According to HSE06@PBE, BaMgSe2 in R-3m (P = 6 GPa) has a computed band gap of 2.3 eV.
According to PBEsol, ordered Mg0.5Cd0.25Zn0.25O in P3m1 (ordering with P3m1 symmetry, 30% of pairs unlike) has a computed band gap of 0.7 eV.
According to r²SCAN, Hf3WO8 in C222 (remark: doubtful: a missing or small moment may come from starting with too little spin, or none) has a mean density of states in a window of roughly ±0.4 eV centred on E_F of 0.556 states/eV per atom.
At the PBEsol level, GaYN2 in P3m1 (remark: doubtful: it includes the strain energy of another functional's geometry) shows an E_f of -1.1 eV/atom.
At the mBJ level, ordered SnZr0.5Ti0.5O3 in P4mm shows a direction-averaged hole mass m_h (harmonic mean) of 0.606 m₀.
At the PBE level, In3PAsSb in Imm2 shows an arithmetic mean of the Voigt and Reuss shear moduli of 24.00 GPa, an E_Hill of 61.48 GPa, a Voigt-Reuss-Hill Poisson ratio ν_VRH of 0.281, a calculated Vickers hardness (empirical relation) of 3.624 GPa, a longitudinal acoustic velocity (polycrystalline average) of 3.905 km/s and a polycrystalline shear wave velocity of 2.157 km/s.
According to r²SCAN, TiCrP in P-62m (P = 20 GPa) has a ΔV/V of -7.507 %.
At the AM05 level, Hg2STe in P3m1 shows an E_f of -0.2 eV/atom.
According to GW (G0W0 from PBE), ordered Sc0.5Ga0.5N in P3m1 has a computed band gap of 2.9 eV.
At the MACE-MPA-0 (machine-learned potential) level, Ni2CuAl3 in Pm (biaxially strained by +0.75% in the (100) plane) shows an E(ε) − E(0) of 0.836 meV/atom and a mean in-plane stress σ_∥ (positive = tensile) of 1.378 GPa.
According to LDA, Hg11Ga4P4Cl16 in C2/m ([001] axis strained uniaxially by +2%) has a distance from gallium to the furthest atom in its first coordination sphere of 2.188 angstrom and a mean transverse strain ε_trans of -0.904 %.
According to r²SCAN, orthorhombic lanthanum yttrium oxide (Pnma starting geometry) has a relative energy E_rel (reference: Cm structure) of -29.21 meV/atom.
At the B3LYP level, ordered YSc2.5Ga0.5N4 in P4/mmm shows a computed band gap of 1.6 eV.
In experiments on SnO2 (P42/mnm), the band gap is 3.7 eV (n-type). At the r²SCAN level, anatase-type stannic oxide shows a computed band gap of 2.3 eV.
According to PBE+D3(BJ), Na6CSe in P-6m2 has a computed band gap of 0.0 eV.
At the PBE level, ordered In0.5Al0.5N in P3m1 (biaxially strained by -3% in the (0001) plane) shows a lattice parameter a of 3.247 angstrom, a cell length c of 16.71 angstrom, a ρ of 5.544 g cm⁻³, a mean nearest-neighbour distance of 1.979 angstrom, a shortest Al nearest-neighbour distance of 1.873 angstrom and a distance from aluminum to the furthest atom in its first coordination sphere of 1.965 angstrom.